Computed values

ZnHg<sub>4</sub>Se<sub>5</sub> (R3m), -1% equibiaxial strain in (0001) / DFT (PBEsol) / lattice constant a: 4.226 Å / lattice constant c: 53.01 Å / density: 7.671 g/cm³ / mean distance to the nearest neighbour: 2.584 Å / shortest distance from Zn to its first shell of neighbours: 2.439 Å / longest distance from Zn to its first shell of neighbours: 2.532 Å
TiO<sub>2</sub> (Pca2<sub>1</sub>), at 10 GPa / DFT (PBE) / enthalpy relative to the P21/c structure: 35.11 meV/atom